{"formula": "ordered Hf0.5Zr0.5O2", "sg": "#7", "case": "N-Ga pair (N_{O}–Ga_{Hf}), ordered alloy, ground-state structure in each charge state", "xc": "HSE06 hybrid DFT", "remark": "it may have changed its form; not checked against measurements", "change in defect formation energy at +2% biaxial strain in the (001) plane for charge state -2, with the Fermi level at the VBM [meV]": -80}